Q: What does r2SCAN meta-GGA give for an O atom (bonded to 4 In; 3.96 Å from the defect) at interstitial H (charge -1; as H on metal; nearest metals Zn at 1.7 Å, In at 2.1 Å, In at 3.0 Å, Zn at 3.3 Å and In at 3.9 Å) in a-InZnO (In:Zn = 2:1) (remark: such values missed their lab check; a learned potential made the glass; usually not the lowest form at this charge)?
A: The ¹⁷O QCC (C_Q) is 2.30 MHz and the electric field gradient asymmetry parameter is 0.74.

Task: estimate the LAK ΔSCF on r2SCAN geometries result for an In atom (neighbours O at 2.02, 2.07, 2.22 and 2.22 Å; H at 1.74 Å; nearest metal Ga at 3.00 Å; 1.74 Å from the defect) at an O vacancy holding one H (charge -1; as H on metal; the missing O was bonded to 3 In; nearest metals In at 1.7 Å, In at 1.8 Å, In at 2.2 Å, Zn at 3.1 Å and In at 3.2 Å) in amorphous InGaZnO4 (remark: not checked against measurements; a learned potential made the glass; it may ionize in a larger cell; metals trap two of the electrons, and in HSE06 such forms are almost never as stable as charge +1; without the cell's charged background, about 0.2 eV higher per unit of positive charge).
Answer: In 3d core-level shift (CLS) from the mean In binding energy in the pristine film -0.66 eV

Q: What does PBEsol ΔSCF on r2SCAN+rVV10 geometries give for a surface Pt atom (bonded to 9 Pt, and to Cl of the adsorbate; level with the adsorbate-free surface's top heavy atom; one of 3 alike) beside reacted Si2Cl6 (split into Cl3Si (on Pt), Cl2Si (on Pt) and Cl (on Pt)) on bare Pt(111) slab (areal coverage of 0.94 per square nanometer) (remark: its lab check passed, but had no case like this; other products may be lower)?
A: The Pt 4f7/2 core-level binding energy (CLBE, Fermi-level reference, aligned to one measured peak) is 70.96 eV and the Pt 4f7/2 relative binding energy (substrate line set to zero) is -0.10 eV.

Task: estimate the TASK on r2SCAN geometries result for crystalline germanium (Fd-3m) with 3.4×10²⁰ cm⁻³ of cadmium impurities occupying 0.781% of the lattice sites (regularly spaced neutral dopants, constrained to the pristine r2SCAN cell, no SO coupling, CBM assigned to the L point) (remark: the same calculation in HSE06 missed its lab check; the band edge that is followed isn't the host's outermost in this method).
Answer: calculated bandgap shift of the undoped host with the same number of holes and a uniform compensating background 0.008 eV